DFT results

According to DFT (PBE), the (11-20) surface of SrCaCu2Sb2 (P-3m1) (4.5 Å film) has an E_surf of 0.7 J/m².
At the DFT (PBE) level, the (110) surface of cubic BYNO (Ba2YNbO6) (Fm-3m) (6.0 Å thick film) shows an E_surf of 1.1 J/m².